| formula | system | theory | remark | standard Gibbs energy change at 25 °C [kJ mol⁻¹] |
|---|---|---|---|---|
| aqueous conversion of [Fe(C2H8N2)2(H2O)2]²⁺ (octahedral, quintet, ligand bound by 4 amine N) to [Fe(C2H8N2)2(H2O)]²⁺ (trigonal bipyramidal, quintet, ligand bound by 4 amine N) | balanced by liquid water; ligand, in any protonation state: ethylenediamine | LC-ωPBE-D3(BJ)/SMD//B3LYP-D4 with no outer waters | not checked against measurements | 6.9 |
| aqueous conversion of [ReO3(C2H4O2)(OH)] (distorted trigonal bipyramidal, singlet, ligand bound by 1 carboxyl O, protonated at carboxyl O) to [ReO3(C2H3O2)] (trigonal bipyramidal, singlet, ligand bound by 2 carboxyl O) | balanced by liquid water; ligand, in any protonation state: acetate | LC-ωPBE-D3(BJ)/SMD//B3LYP-D4 with no outer waters | not checked against measurements | 10.1 |
| the aqueous conversion of [Cd(C3H4N2)2(H2O)4]²⁺ (octahedral, singlet, ligand bound by 2 ring N, protonated at ring N ×2) to [Cd(C3H4N2)2(H2O)3]²⁺ (trigonal bipyramidal, singlet, ligand bound by 2 ring N, protonated at ring N ×2) | balanced by liquid water; ligand, in any protonation state: imidazole | PBE0-D3(BJ)/SMD//B3LYP-D4 with no outer waters | not checked against measurements | 2.4 |
| aqueous conversion of [In(C2HO4)(H2O)5]²⁺ (octahedral, singlet, ligand bound by 1 carboxyl O, protonated at carboxyl O) to [In(C2HO4)(H2O)4]²⁺ (octahedral, singlet, ligand bound by 2 carboxyl O, protonated at carboxyl O) | balanced by liquid water; ligand, in any protonation state: oxalate | LC-ωPBE-D3(BJ)/SMD//B3LYP-D4 with no outer waters | not checked against measurements | -2.4 |
| aqueous conversion of [Y(C6H4O7)(H2O)5]⁻ (dodecahedral, singlet, ligand bound by 1 alcohol O and 2 carboxyl O) to [Y(C6H5O7)(OH)(H2O)3]⁻ (capped trigonal prismatic, singlet, ligand bound by 1 alcohol OH and 2 carboxyl O, protonated at coordinated alcohol O) | balanced by liquid water; ligand, in any protonation state: citrate | PBE0-D3(BJ)/SMD//B3LYP-D4 with no outer waters | not checked against measurements | -9.8 |
| aqueous conversion of [Mn(C2H5O7P2)(OH)(H2O)3]⁻ (octahedral, quintet, ligand bound by 2 phosphoryl O, protonated at alcohol O and phosphoryl O) to [Mn(C2H6O7P2)(OH)2(H2O)2]⁻ (octahedral, quintet, ligand bound by 2 phosphoryl O, protonated at alcohol O and phosphoryl O ×2) | balanced by liquid water; ligand, in any protonation state: 1-hydroxyethane-1,1-diphosphonate | PBE0-D3(BJ)/SMD//B3LYP-D4 with no outer waters | not checked against measurements | 1.1 |
| the aqueous conversion of [Pb(C2H5O7P2)(H2O)3]⁻ (roughly square pyramidal, singlet, ligand bound by 2 phosphoryl O, protonated at alcohol O and phosphoryl O) to [Pb(C2H5O7P2)]⁻ (trigonal pyramidal, singlet, ligand bound by 3 phosphoryl O, protonated at alcohol O and phosphoryl O) | balanced by liquid water; ligand, in any protonation state: 1-hydroxyethane-1,1-diphosphonate | PBE0-D3(BJ)/SMD//B3LYP-D4 with no outer waters | not checked against measurements | -23.6 |
| aqueous conversion of [Zr(H3SiO4)2(OH)3(H2O)]⁻ (distorted octahedral, singlet, ligand bound by 2 O, protonated at O ×6) to [Zr(H3SiO4)2(OH)3]⁻ (trigonal bipyramidal, singlet, ligand bound by 2 O, protonated at O ×6) | balanced by liquid water; ligand, in any protonation state: silicate | r2SCAN-D4/SMD//B3LYP-D4 with no outer waters | not checked against measurements | 4.4 |
| aqueous conversion of [ZnBr2(H2O)2] (tetrahedral, singlet) to [ZnBr2(H2O)3] (trigonal bipyramidal, singlet) | any H2O consumed or released counted as liquid water | PBE0-D3(BJ)/SMD//B3LYP-D4 with no outer waters | not checked against measurements | 8.5 |
| aqueous conversion of [Co(C10H8N2)(H2O)4]²⁺ (octahedral, quartet, ligand bound by 2 ring N) to [Co(C10H8N2)(H2O)3]²⁺ (trigonal bipyramidal, quartet, ligand bound by 2 ring N) | balanced by liquid water; ligand, in any protonation state: 2,2′-bipyridine | ωB97M-V/SMD//B3LYP-D4 with no outer waters | not checked against measurements | 12.5 |
| aqueous conversion of [Ce(C2H4NO2)(H2O)6]²⁺ (dodecahedral, doublet, ligand bound by 1 O on N and 1 carbonyl O, protonated at amide N) to [Ce(C2H4NO2)(H2O)7]²⁺ (capped square antiprismatic, doublet, ligand bound by 1 O on N and 1 carbonyl O, protonated at amide N) | balanced by liquid water; ligand, in any protonation state: acetohydroxamate | r2SCAN-D4/SMD//B3LYP-D4 with no outer waters | not checked against measurements; Ce's f orbital was held fixed, which can move it by several kJ/mol | -2.0 |
| aqueous conversion of [Sc(C5H7O2)(OH)(H2O)3]⁺ (octahedral, singlet, ligand bound by 2 carbonyl O) to [Sc(C5H7O2)(OH)(H2O)4]⁺ (capped trigonal prismatic, singlet, ligand bound by 2 carbonyl O) | balanced by liquid water; ligand, in any protonation state: acetylacetonate | ωB97M-V/SMD//B3LYP-D4 with 12 explicit outer waters and a learned potential's vibrations | not checked against measurements; unsure by about 10 kJ/mol | 5.0 |